| Formula | Space group | Case | Theory | Remark | Result |
|---|---|---|---|---|---|
| intermetallic NbWMo2 | P4/mmm | - | PBEsol | - | room-temperature resistivity 4.0 μΩ·cm |
| intermetallic CrCoPd2 | P4/mmm | - | HSE06 | doubtful: it relaxed to a cell whose proportions differ from the given one's by over 8% | second-order elastic constant C44 50.73 GPa; maximum site-projected spin moment 3.843 μB |
| Tl4AgBr3I2 | C2/m | - | PBEsol | - | me* 0.50 m0 |
| GaIn3P3As | Pmm2 | fixed In3GaP3Sb cell | r2SCAN | - | computed minimum direct band gap 0.535 eV |
| gallium aluminum nitride GaAl2N3 | Imm2 | - | HSEsol | - | V/N 10.6 Å³ per atom |
| yttrium silver telluride Y2Ag2Te | P-6m2 | - | r2SCAN | - | lowest zone-center optical phonon frequency (negative if imaginary) 48.16 1/cm |
| AlSiTe3 | C2/m | fixed InSiTe3 cell | rVV10 | - | computed VBM–CBM gap 0.60 eV |
| Cd3SeC3 | P-6m2 | - | optB88-vdW | - | computed VBM–CBM gap 0.00 eV |